DFT results

Formula; Space group; System; Functional; Remark; Energy of formation [eV]
Rh2CuSi; P4/mmm; neutral Si-on-Cu antisite, 32-atom cell, from the pure elements; r2SCAN; -; -1.6
MnGe2Cl6; C2/m; neutral H interstitial, 27-atom cell, from the pure elements; r2SCAN-L; doubtful: it includes the strain energy of another functional's geometry; 1.4
Sr2Pd4Ge3Si; P-4m2; neutral Ge vacancy (5-fold site), 30-atom cell, from the pure elements; PBEsol; -; 2.0
WRhPt14; P4/mmm; neutral Pt vacancy (site 2 of 5), 32-atom cell, from the pure elements; PET-OMAD-S (machine-learned potential); -; 0.8